Calculated properties

Formula & Symmetry & Case & Functional & Remark & Result \\
\hline
wurtzite BeO & P63mc & B on Be's site, charge -3, atom: B with 1 O at 1.38 Å and 4 Be at 1.77 to 2.06 Å, part of the defect & PBEsol ΔSCF on r2SCAN geometries & such values missed their lab check, which had only other elements & B 1s BE shift referenced to the boron-on-beryllium defect with charge +1 -7.86 eV \\
BN & F-43m & Be on B's site next to a vacancy of N, charge +2, atom: B with 3 N at 1.46 to 1.47 Å, 1.9 Å from the defect & r2SCAN ΔSCF & such values missed their lab check, which had only other elements & change in boron 1s binding energy from its perfect-crystal value 1.81 eV; B 1s BE shift due to initial-state effects, relative to the perfect lattice 2.09 eV; final-state relaxation contribution to the B 1s BE shift from the perfect-lattice value -0.28 eV \\
clean 4H-SiC (11-20) & - & B atom (in BCl2; bonded to 2 Cl, and to C of the surface) of reacted BCl3 (split into BCl2 (on C and Si) and Cl (on Si)), at a coverage of 0.93/nm² & PBEsol ΔSCF on r2SCAN+rVV10 geometries & not checked against measurements; other products may be lower; less sure, as electrons probably drifted into a level that the hole pulls down & B 1s binding energy shift relative to B bonded to 3 Cl in gas-phase BCl3 -3.02 eV \\